| crystal | case | functional | remark | total electron-impact ionization cross section Q_ion(50 eV) [Å²] | total electron-impact ionization cross section Q_ion(70 eV) [Å²] | total electron-impact ionization cross section Q_ion(100 eV) [Å²] | total electron-impact ionization cross section Q_ion(200 eV) [Å²] | total electron-impact ionization cross section Q_ion(500 eV) [Å²] | total electron-impact ionization cross section Q_ion(1000 eV) [Å²] |
|---|---|---|---|---|---|---|---|---|---|
| gaseous La(tBu)Cl2 | name: (tert-butyl)dichlorolanthanum | binary-encounter-Bethe (BEB) theory on G0W0 levels//ωB97X-D3(BJ) | not checked against measurements | 24.2 | 25.1 | 23.9 | 18.4 | 10.5 | 6.30 |